Simulation summary

NiSi2 (space group Fm-3m), at 300 K; r2SCAN; force from third-order IFCs as % of that from second-order IFCs at classical thermal displacements 16; percentage contribution of four-phonon processes to the scattering of heat-carrying phonons 6; wave-like tunneling share of κL in percent 1